Calculated properties

## m-ZrO2 (-101) slab in vacuum (P21/c, 12 cation layers), no adsorbates
r2SCAN+rVV10 results
remark: not checked against measurements; the k-mesh can miss a band edge
electron affinity (from the bulk band edge, mean of both faces): 2.40 eV

## m-Hf0.5Zr0.5O2 (-111) slab in vacuum (P21/c, 5 cation layers), alternate-plane Hf/Zr ordering, ε_biaxial = +3%, bare surfaces
one-shot HSE06 on r2SCAN+rVV10 orbitals and geometries results
remark: not checked against measurements; the k-mesh can miss a band edge
electron affinity (from the bulk band edge, mean of both faces): 2.25 eV